DFT results

monoclinic hafnium dioxide, Ta–Sn defect pair (Ta$_\text{Hf}$–Sn$_\text{Hf}$), net spin 1 μB at charge -2 and 2 μB at charge -3 / HISS (remark: the pair isn't bound at some charges; such values missed their lab check) / vertical electron photoionization energy of the defect in charge state -3 1.25 eV